Computed values

Compound  Space group  Method  Remark  Mixing enthalpy with respect to Cm Ta$_{2}$O$_{5}$ and Cm Nb$_{2}$O$_{5}$ [meV/atom]
TaNb5O15  P1  r2SCAN+D3(BJ)-ATM  doubtful: it includes the strain energy of another functional's geometry  -2.079
TaNbO$_{5}$  P1, no. 1  PBE+rVV10L  doubtful: it includes the strain energy of another functional's geometry  4.673